crystal; symmetry; theory; result
hafnium germanate; #65; GGA-PBE; mean electron effective mass 0.33 electron masses
Cs2Ge2Cl3Br3; #8; SevenNet-0 (machine-learned potential); volume 37.6 Å³ per atom